formula & space group & theory & modulus of rigidity (G) [GPa] & Young's modulus of elasticity [GPa] \\
\hline
GaTc3Sc2 & P6_3/mmc & PBEsol & 58 & 157 \\
AlSr3LiAs2Se2 & P2/m & r2SCAN & 34 & 83 \\